Formula  Case  Functional  Remark  Result
indium zinc oxide (amorphous, 2 In per 1 Zn)  In atom (bonded to 6 O; 3.11 Å from the defect) at interstitial H (charge -1; as H on metal; nearest metals In at 1.9 Å, In at 1.9 Å, In at 2.5 Å, In at 3.1 Å and In at 3.4 Å)  HSE06 on r2SCAN geometries  such values missed their lab check, which had only other elements; a learned potential made the glass; the structure isn't a minimum in HSE06; usually not the lowest form at this charge; includes a lasting rearrangement of the glass  C_Q(¹¹⁵In) 205 MHz
amorphous In₂O₃  In atom (bonded to 5 O and 1 H; to 6 O without the defect; 1.95 Å from the defect) at an O vacancy holding one H (charge +1; as H on metal; the missing O was bonded to 3 In; nearest metals In at 2.1 Å, In at 2.2 Å, In at 2.3 Å, In at 3.1 Å and In at 3.2 Å)  HSE06 on r2SCAN geometries  such values missed their lab check, which had only other elements; a learned potential made the glass; the sign means little, as η is near 1  C_Q(¹¹⁵In) -96 MHz
amorphous In-Ga-Zn-O (In:Ga:Zn = 3:1:1)  In atom (bonded to 5 O and 1 H; to 5 O without the defect; 2.25 Å from the defect) at an O vacancy with one H 2.9 Å away (charge -1; as H on metal; the missing O was bonded to 2 In, 1 Ga and 1 Zn; the metals nearest to the vacant site are Ga at 1.4 Å, In at 2.0 Å, In at 2.2 Å, Zn at 2.4 Å and Ga at 3.2 Å)  r2SCAN meta-GGA  such values missed their lab check, which had only other elements; a learned potential made the glass; the structure isn't a minimum in HSE06; it may ionize in a larger cell; metals trap two of the electrons, and in HSE06 such forms are almost never as stable as charge +1; the sign means little, as η is near 1  C_Q(¹¹⁵In) 245 MHz; asymmetry parameter of the nuclear quadrupole interaction 0.98
amorphous In-Zn oxide (In:Zn = 5:1)  In atom (bonded to 5 O at 2.08 to 2.22 Å), defect-free, quenched sample 4  r2SCAN with semicore states  such values missed their lab check, which had only other elements; a learned potential made the glass  C_Q(¹¹⁵In) 256 MHz
indium zinc oxide (amorphous, 1 In per 2 Zn)  In atom (bonded to 5 O; to 6 O without the defect; 2.61 Å from the defect) at an O vacancy (charge 0; the missing O was bonded to 2 In and 2 Zn; nearest metals Zn at 2.1 Å, Zn at 2.2 Å, In at 2.3 Å, In at 2.6 Å and Zn at 3.3 Å)  HSE06 on r2SCAN geometries  such values missed their lab check, which had only other elements; a learned potential made the glass  C_Q(¹¹⁵In) 232 MHz
amorphous In-Ga-Zn oxide (In:Ga:Zn = 5:1:6)  In atom (with a share of the trapped electrons; neighbours O at 2.07, 2.16, 2.24 and 2.38 Å; nearest metal In at 2.90 Å; 3.94 Å from the defect) at interstitial H (charge -1; as a hydroxyl; nearest metals Zn at 2.3 Å, Zn at 2.4 Å, Zn at 2.5 Å, In at 2.9 Å and Zn at 2.9 Å)  LAK on r2SCAN geometries  such values missed their lab check, which had only other elements; a learned potential made the glass; it may ionize in a larger cell; metals trap two of the electrons, and in HSE06 such forms are almost never as stable as charge +1; includes a lasting rearrangement of the glass  C_Q(¹¹⁵In) -326 MHz; asymmetry parameter of the nuclear quadrupole interaction 0.31
amorphous In-Ga oxide (In:Ga = 3:1)  In atom (bonded to 5 O; to 6 O without the defect; 2.52 Å from the defect) at an O vacancy with one H 2.6 Å away (charge -1; as H on metal; the missing O was bonded to 3 In; the metals nearest to the vacant site are In at 1.6 Å, In at 2.2 Å, In at 2.5 Å, In at 2.8 Å and Ga at 3.0 Å)  r2SCAN meta-GGA  such values missed their lab check, which had only other elements; a learned potential made the glass; it may ionize in a larger cell; metals trap two of the electrons, and in HSE06 such forms are almost never as stable as charge +1  C_Q(¹¹⁵In) 237 MHz; asymmetry parameter of the nuclear quadrupole interaction 0.58
amorphous In-Ga-Zn oxide (In:Ga:Zn = 2:3:1)  In atom (with a share of the trapped electrons; neighbours O at 2.11, 2.14, 2.16 and 2.24 Å; nearest metal In at 2.75 Å; 4.32 Å from the defect) at interstitial H (charge -1; as a hydroxyl; nearest metals Ga at 2.5 Å, In at 2.7 Å, Ga at 2.9 Å, In at 2.9 Å and Ga at 3.1 Å)  r2SCAN meta-GGA  such values missed their lab check, which had only other elements; a learned potential made the glass; metals trap two of the electrons, and in HSE06 such forms are almost never as stable as charge +1  C_Q(¹¹⁵In) -123 MHz; asymmetry parameter of the nuclear quadrupole interaction 0.81
indium gallium oxide (amorphous, 2 In per 1 Ga)  In atom (bonded to 6 O at 2.07 to 2.29 Å), quenched sample no. 5, free of defects  LAK on r2SCAN geometries  such values missed their lab check, which had only other elements; a learned potential made the glass  C_Q(¹¹⁵In) -183 MHz
indium gallium oxide (amorphous, 1 In per 2 Ga)  In atom (bonded to 6 O; to 5 O without the defect; 2.55 Å from the defect) at interstitial H (charge +1; as a hydroxyl; nearest metals Ga at 2.3 Å, In at 2.6 Å, In at 2.6 Å, Ga at 2.7 Å and Ga at 2.7 Å)  HSE06 on r2SCAN geometries  such values missed their lab check, which had only other elements; a learned potential made the glass; the sign means little, as η is near 1  C_Q(¹¹⁵In) -248 MHz
amorphous In-Ga-Zn-O (In:Ga:Zn = 4:1:1)  In atom (bonded to 6 O; 3.56 Å from the defect) at an O vacancy (charge +2; the missing O was bonded to 3 In and 2 Zn; nearest metals In at 2.3 Å, Zn at 2.5 Å, In at 2.5 Å, Zn at 2.5 Å and In at 2.6 Å)  LAK on r2SCAN geometries  such values missed their lab check, which had only other elements; a learned potential made the glass; includes a lasting rearrangement of the glass  C_Q(¹¹⁵In) 90 MHz
amorphous In-Ga-Zn-O (In:Ga:Zn = 10:1:1)  In atom (bonded to 5 O; 2.49 Å from the defect) at an O vacancy holding one H (charge +1; as H on metal; the missing O was bonded to 4 In; nearest metals In at 2.0 Å, In at 2.5 Å, In at 2.6 Å, In at 3.4 Å and In at 4.2 Å)  r2SCAN meta-GGA  such values missed their lab check, which had only other elements; a learned potential made the glass; the sign means little, as η is near 1  C_Q(¹¹⁵In) -192 MHz; asymmetry parameter of the nuclear quadrupole interaction 0.94
amorphous In-Ga-Zn-O (In:Ga:Zn = 3:2:1)  In atom (bonded to 5 O at 2.08 to 2.18 Å), quenched sample no. 3, free of defects  r2SCAN with semicore states  such values missed their lab check, which had only other elements; a learned potential made the glass  C_Q(¹¹⁵In) 176 MHz
indium zinc oxide (amorphous, 1 In per 1 Zn)  In atom (bonded to 5 O; 2.99 Å from the defect) at an O vacancy with one H 2.2 Å away (charge -1; as H on metal; the missing O was bonded to 2 In and 1 Zn; the metals nearest to the vacant site are Zn at 1.7 Å, In at 1.7 Å, In at 1.9 Å, Zn at 3.1 Å and Zn at 3.5 Å)  HSE06 on r2SCAN geometries  such values missed their lab check, which had only other elements; a learned potential made the glass; it may ionize in a larger cell; metals trap two of the electrons, and in HSE06 such forms are almost never as stable as charge +1  C_Q(¹¹⁵In) 147 MHz
amorphous In-Ga-Zn-O (In:Ga:Zn = 5:1:3)  In atom (with a share of the trapped electrons; neighbours O at 2.20, 2.22, 2.23 and 2.25 Å; nearest metal In at 2.91 Å; 1.82 Å from the defect) at an O vacancy with one H 2.5 Å away (charge -1; as H on metal; the missing O was bonded to 2 In, 1 Ga and 1 Zn; the metals nearest to the vacant site are In at 1.8 Å, In at 1.9 Å, In at 2.7 Å, In at 3.3 Å and Ga at 3.6 Å)  HSE06 on r2SCAN geometries  such values missed their lab check, which had only other elements; a learned potential made the glass; it may ionize in a larger cell; metals trap two of the electrons, and in HSE06 such forms are almost never as stable as charge +1  C_Q(¹¹⁵In) 250 MHz; asymmetry parameter of the nuclear quadrupole interaction 0.69
indium zinc oxide (amorphous, 1 In per 3 Zn)  In atom (bonded to 5 O at 2.11 to 2.19 Å), quenched sample no. 6, free of defects  r2SCAN with semicore states  such values missed their lab check, which had only other elements; a learned potential made the glass  C_Q(¹¹⁵In) 243 MHz
underdense amorphous InGaZnO₄ of density 5.24 g/cm³  In atom (bonded to 5 O; 3.96 Å from the defect) at an O vacancy holding two H (charge 0; as two H on metals; the missing O was bonded to 1 In, 1 Ga and 1 Zn; nearest metals Ga at 1.7 Å, Zn at 2.0 Å, In at 2.6 Å, Zn at 3.0 Å and In at 3.6 Å)  r2SCAN meta-GGA  such values missed their lab check, which had only other elements; a learned potential made the glass; includes a lasting rearrangement of the glass  C_Q(¹¹⁵In) 252 MHz; asymmetry parameter of the nuclear quadrupole interaction 0.26
amorphous In-Ga-Zn-O (In:Ga:Zn = 2:1:2)  In atom (bonded to 6 O at 2.12 to 2.32 Å), quenched sample no. 7, free of defects  r2SCAN with semicore states  such values missed their lab check, which had only other elements; a learned potential made the glass  C_Q(¹¹⁵In) 95 MHz
amorphous In-Ga-Zn-O (In:Ga:Zn = 2:1:3)  In atom (bonded to 4 O; to 6 O without the defect; 2.69 Å from the defect) at an O vacancy (charge +2; the missing O was bonded to 3 In and 1 Zn; nearest metals In at 2.1 Å, In at 2.4 Å, In at 2.7 Å, Zn at 2.8 Å and Zn at 3.4 Å)  LAK on r2SCAN geometries  such values missed their lab check, which had only other elements; a learned potential made the glass; includes a lasting rearrangement of the glass  C_Q(¹¹⁵In) -229 MHz
amorphous In-Ga-Zn oxide (In:Ga:Zn = 1:4:1)  In atom (bonded to 6 O; 3.95 Å from the defect) at an O vacancy (charge +2; the missing O was bonded to 1 In and 2 Ga; nearest metals Ga at 2.1 Å, In at 2.1 Å, Ga at 2.6 Å, Ga at 3.0 Å and In at 3.5 Å)  HSE06 on r2SCAN geometries  such values missed their lab check, which had only other elements; a learned potential made the glass  C_Q(¹¹⁵In) -137 MHz
indium gallium oxide (amorphous, 1 In per 1 Ga)  In atom (bonded to 6 O; 3.68 Å from the defect) at an O vacancy holding one H (charge +1; as H on metal; the missing O was bonded to 1 In and 2 Ga; nearest metals Ga at 1.6 Å, In at 2.1 Å, Ga at 2.1 Å, In at 3.5 Å and Ga at 3.7 Å)  LAK on r2SCAN geometries  such values missed their lab check, which had only other elements; a learned potential made the glass  C_Q(¹¹⁵In) -201 MHz